Computed values

## Cu2ZnSnS3Se (P1)
PET-MAD-S 1.6 (machine-learned potential) results
formation energy: -0.57 eV per atom

## CdI2-type SiS2 (P-3m1), -0.5% uniaxial strain along [11-20]
PET-OMat-S+D3(BJ) (machine-learned potential) results
energy relative to the unstrained cell: 0.252 meV/atom
uniaxial stress, positive in tension: -0.895 GPa

## LaPdSb (F-43m)
PET-OMat-S (machine-learned potential) results
volume: 26.8 Å³ per atom

## Na2HgTe2 (I4/mmm)
DD-RSH-CAM results
calculated smallest direct gap: 2.720 eV

## Mg2AgGaTe4 (I-42m), +4.5% uniaxial strain along [001]
DFT (LDA) results
volume: 31.0 Å³ per atom

## rock salt gallium(III) nitride (Fm-3m), uniaxially strained by +1% along [001]
DFT-PBEsol results
lowest optical phonon at the zone centre (negative if imaginary): 183.3 cm⁻¹
mean lattice thermal conductivity at 300 K: 8.312 W/(m K)
lattice thermal conductivity across the c axis at 300 K: 8.387 W/(m K)
lattice thermal conductivity along the c axis at 300 K: 8.162 W/(m K)
mean lattice thermal conductivity at 300 K with a single isotope of each element: 8.354 W/(m K)
experimental value: GaN (P63mc): thermal conductivity 2 W/(cm K), or 200 W/(m K) (single crystal, 1e+18 carriers per cm³, in the basal plane, 298 K, n-type, laser flash), thermal conductivity 2 W/(cm K) (single crystal, 1e+18 carriers per cm³, along c, 298 K, n-type, laser flash); unstrained GaN (hexagonal, P63mc): thermal conductivity 210 W/(m K)

## PdNiGe (P4/nmm), +1% uniaxial strain along [110]
DFT-PBEsol results
volume: 13.3 Å³ per atom

## La3YNi4 (Cm)
LAK results
remark: doubtful: it includes the strain energy of another functional's geometry
energy of mixing from LaNi and YNi in the Cmcm structure: 10.10 meV/atom